First-principles data

* Rb2Sr2Au3Bi (space group #166): r²SCAN+rVV10 rigidity modulus 16 GPa, Young's modulus 40 GPa
* LaAu3Zn5 (space group #194): DFT (r2SCAN) net magnetic moment μ 0.00 μB per atom
* KCuCl3 (space group #63): r²SCAN+U largest atomic magnetic moment 0.52 Bohr magnetons, saturation magnetisation μ_0M_s 0.00 T, min(E_non-FM) − E_FM -91 meV per magnetic atom
* Ti2V11Al3 (space group #221): DFT (r2SCAN) calculated density 5.19 g cm⁻³, decomposition energy ΔE_d (compound minus competing phases) -14 meV/atom, energy of cohesion 4.70 eV per atom